Calculated properties

Formula; Space group; Case; Method; Remark; Result
TaNi5; P-62m; -1.5% [0001] uniaxial strain; MACE-MPA-0 (machine-learned potential); -; volume 11.8 Å³/atom
AlPt; P4/mmm; -; r²SCAN; without LO-TO splitting; highest Γ-point phonon frequency 225 cm-1
LiSrP; P4/nmm; -; HSE; -; calculated smallest direct gap 1.526 eV
Co2PdSi2; P4/mbm; -; GGA-PBEsol; -; bulk modulus B_0 231 GPa
Co4N; Pm-3m; -2% uniaxial strain along [111]; PBEsol+DMFT; -; "largest long-lived d-shell local moment in the paramagnetic state 1.706 Bohr magnetons; maximum instantaneous local moment of a d shell 1.912 Bohr magnetons"
ScIn2Al; P4/mmm; -; vdW-DF2; without LO-TO splitting; highest Γ-point phonon frequency 186 cm-1
Ta2MoSi2; P4/mbm; -; r²SCAN; -; electronic density of states near the Fermi level (within about 0.2 eV) 0.516 states/eV per atom
BaMgAg2Au; Imm2; -; LDA (VWN); -; electronic density of states near the Fermi level (within about 0.2 eV) 0.432 states/eV per atom